Calculated properties

Mg substitution for Ti at the (113) TB of C54 TiSi2, one solute per 0.72 nm² of boundary, lattice parameters ordered a < b < c | PBEsol (remark: not checked against measurements) | impurity segregation energy at the most favourable site with respect to a substitutional lattice site in bulk TiSi2 (negative = exothermic) -1.33 eV